Calculated properties

cubic In₄NP₃ (P4̄3m, no. 215) by DFT (PBE) => bulk modulus 69 GPa